Within r²SCAN+rVV10, a substrate-free alpha-Al$_2$O$_3$ film (R-3c corundum) with (10-10) orientation and 12 layers of cations (indexing cell 4.8 Å × 4.8 Å × 13.0 Å, HCl uptake of 3 per 62 Å² per side) (remark: not checked against measurements) is found to have an interlayer relaxation between cation layers 1 and 2 relative to the bulk (numbered from the surface, averaged over both faces) of -9.7 %, an interlayer relaxation between cation layers 2 and 3 relative to the bulk (numbered from the surface, averaged over both faces) of 4.3 %, an interlayer relaxation between cation layers 3 and 4 relative to the bulk (numbered from the surface, averaged over both faces) of -1.4 %, an interlayer relaxation between cation layers 4 and 5 relative to the bulk (numbered from the surface, averaged over both faces) of 0.8 %, an interlayer relaxation between cation layers 5 and 6 relative to the bulk (numbered from the surface, averaged over both faces) of -0.4 % and an interlayer relaxation between cation layers 6 and 7 relative to the bulk (numbered from the surface, averaged over both faces) of 0.3 %.
Within ωB97M-V//ωB97X-D3(BJ), SiH$_3$ neutral loss (GeH$_2$(SiH$_3$)⁻ → GeH$_2$⁻, gas phase) (remark: not checked against measurements) is found to have a 0 K dissociation energy of 3.01 eV.
Within HISS, P$_{O}$ in InGaZnO$_4$ (P2/m, no. 10) (cation-ordered model, O sublattice site surrounded by 3 In + 1 Zn at 2.12 Å on average, spin moment 0 μB at charge +7 and 1 μB at charge +6, higher-energy local minimum at charge +6) (remark: it has rearranged away from the named sites; one charge is never the lowest (negative U); an unsure charge correction; such values missed their lab check) is found to have a structural relaxation energy of the q = +7 state from the atomic positions of the q = +6 state of 1.42 eV, a S (q = +7, from the q = +6 geometry) of 68, an effective vibrational energy ħΩ of the charge +7 state along the +7/+6 configuration coordinate of 18 meV, an effective vibrational energy ħΩ of the charge +6 state along the +7/+6 configuration coordinate of 19 meV and an emission bandwidth at 0 K for hole capture by a center of charge +6 of 0.46 eV.
Within RPBE//rev-vdW-DF2, the reaction Ru(tmm)(CO)3* → Ru(CH2C(CH)CH2)(CO)3* + H* on Ru(0001) precovered with 10.1 H per nm² (1.59 nm² cell, tmm: trimethylenemethane) (remark: an adsorbed state may be short-lived; the search may have missed a lower arrangement of the layer) is found to have an activation energy (E$_a$) relative to the adsorbed reactant state of 0.24 eV.
Within ωB97X-D3(BJ), gaseous Nb(NtBu)Br3⁻ (doublet, anion of: tribromo(tert-butylimido)niobium) is found to have a Nb Hirshfeld charge of 0.49 e, a tert-butylimide ligand charge (Hirshfeld) of -0.38 e, a least positive Hirshfeld charge at a single Br center of -0.38 e, a most positive Br net atomic charge by Hirshfeld partitioning of -0.35 e, an unpaired spin population on niobium from Hirshfeld analysis of 0.84 and a net spin on the NC(CH₃)₃ ligand by Hirshfeld partitioning of -0.03.
the gas-phase reaction BiMe2(NHtBu) → BiMe2 + NHtBu was studied in PBE0-D3(BJ), where its initial-state Bi-N bond length for the ligand that is lost equals 2.152 Å, its overall Wiberg-Mayer bond order between the leaving ligand and the rest of the complex equals 0.85, its relaxed force constant of the cleaved bond, before cleavage equals 204 N/m, its sum of Bader atomic charges over the leaving ligand in the reactant equals -0.48 e and its electronic bond dissociation energy without fragment relaxation equals 226 kJ mol⁻¹.
an excess Ru atom in non-crystalline Nb$_2$O$_5$ (q = +3, E$_F$ = E$_g$/2 above the VBM, average of the lowest-energy sites of all cells) was studied in PBEsol on r²SCAN geometries (remark: not checked against measurements; a learned potential made the glass; the glass settled further in some cells), where its formation energy with μ_Ru = E(bulk Ru) equals 0.08 eV and its solution energy relative to a free Ru atom equals -7.69 eV.
Within PBEsol (partly with r²SCAN force constants) + T-matrix and Boltzmann transport, Li$_{In}$ in bixbyite In$_2$O$_3$ (Ia-3, no. 206) (C2 site of the In sublattice, net charge -2, 1x10^20 defects per cm^3, ignoring scattering by free electrons and holes) (remark: the same calculation in r2SCAN missed its lab check on dopants that give free carriers; the defect's scattering is probably a little low; the change in the bonds probably reaches beyond the atoms calculated; rough, as an atom is too loosely held to be harmonic) is found to have a phonon heat conductivity at a temperature of 200 K of 16.6 W/mK, a phonon heat conductivity at a temperature of 400 K of 8.11 W/mK and a phonon heat conductivity at a temperature of 600 K of 5.60 W/mK.
Ni at the Σ5 (210)[001] symmetric tilt grain boundary in fcc Rh (1.24 solute atoms per nm²) was studied in RPBE (remark: the same calculation in r2SCAN missed its lab check), where its minimum segregation energy over all sites, relative to the most stable bulk Rh site (negative if bound) equals -0.19 eV.
Within r²SCAN molecular dynamics, the recoil ejection of SiH from the surface of Si(111), with one H on each top Si atom, then modified (added H: 1.7 per nm²) (kick along the outward normal to the group SiH as a whole, which has 3 Si-Si bonds to the surface and whose Si lies 1.50 Å below the highest atom, 1.15 nm² cell at 0 K, one trajectory after a recoil of 9.896 eV) is found to have an attractive force drawing SiH back to the surface after 97.69 fs of 0.36 eV/Å.
Within PBE0-D3(BJ)//ωB97X-D3(BJ), the gas-phase dissociative ionization e⁻ + AlH2(NHtBu) → AlH2⁺ + NHtBu + 2 e⁻ (remark: not checked against measurements) is found to have a thermodynamic threshold energy at 0 K of 11.37 eV.
Within r2SCAN, one impact of a neutral 14 eV Ar atom on (0001) facet of a graphite crystal (incidence angle 45° from the surface normal, impact parameters 2.00 and 1.01 Å to two top-layer C atoms, slab at 0 K, at peak force on the projectile) (remark: not checked against measurements; one trajectory, not a mean) is found to have a system potential energy measured from that of the unperturbed target and the free projectile of 5.36 eV.